Computed values

When NaZnZr2F11 (C2/m) is calculated with r2SCAN, the E_f is -3.64 eV atom⁻¹.
When YAgGe (P-62m) is calculated with PBE, the E_f is -0.68 eV atom⁻¹.